Computed values

intermetallic Ru3Ir2NiAl2 (#123) was studied in WC, where its N(E) within ~0.2 eV of E_F equals 0.705 states/eV per atom.
Within GGA-PBEsol, intermetallic Zr2NiAu3 (#99) is found to have a N(E) within ~0.2 eV of E_F of 0.448 states/eV per atom.
intermetallic MgAuAg (#107) was studied in PBEsol+U, where its N(E) within ~0.2 eV of E_F equals 0.297 states/eV per atom and its average Fermi velocity equals 11.66 10⁵ m/s.
Within PBEsol+D3(BJ), intermetallic Ba2CuCd4Al3 (#115) is found to have a N(E) within ~0.2 eV of E_F of 0.493 states/eV per atom.
Within r²SCAN, the mercury oxide HgO (#139) is found to have a N(E) within ~0.2 eV of E_F of 0.347 states/eV per atom and an average Fermi velocity of 3.016 10⁵ m/s.
Within WC, intermetallic TiVFeCo (#216) is found to have a N(E) within ~0.2 eV of E_F of 0.963 states/eV per atom, an average Fermi velocity of 2.288 10⁵ m/s, a spin polarisation in the vicinity of the Fermi level of 62.27 % and a highest spin magnetic moment among all atomic sites of 1.088 μB.
rock-salt GaTe (Fm-3m) (at 4 GPa) was studied in HISS, where its N(E) within ~0.2 eV of E_F equals 0.337 states/eV per atom and its average Fermi velocity equals 13.12 10⁵ m/s.
Within PBEsol+SOC, Ba2CaOsO6 (I4/m) (remark: not the ground state; doubtful: the run may have ended in a false, metastable or unconverged electronic or spin state) is found to have a N(E) within ~0.2 eV of E_F of 0.551 states/eV per atom, a highest spin magnetic moment among all atomic sites of 0.514 μB and a maximum absolute m_orb over all atomic sites of 0.174 μB.
Within r²SCAN, MoMnIrGe (F-43m) (-1% uniaxial strain along [001]) (remark: doubtful) is found to have a N(E) within ~0.2 eV of E_F of 0.312 states/eV per atom, an average Fermi velocity of 3.224 10⁵ m/s, a spin polarisation in the vicinity of the Fermi level of 79.91 %, a highest spin magnetic moment among all atomic sites of 3.254 μB, an orbital magnetic moment μ_L of the most magnetic species of 0.050 μB and an energy difference ΔE with respect to the unstrained lattice of 0.939 meV/atom.
Ga2TeS (P4/mmm) was studied in optB88-vdW, where its N(E) within ~0.2 eV of E_F equals 0.367 states/eV per atom and its average Fermi velocity equals 8.637 10⁵ m/s.
Within revTPSS, intermetallic CrPt6Mn (#123) is found to have a N(E) within ~0.2 eV of E_F of 1.053 states/eV per atom, a spin polarisation in the vicinity of the Fermi level of 44.14 % and a highest spin magnetic moment among all atomic sites of 3.768 μB.
Within MGGAC, the lanthanum osmium germanide LaOs2Ge2 (#139) is found to have a N(E) within ~0.2 eV of E_F of 0.524 states/eV per atom.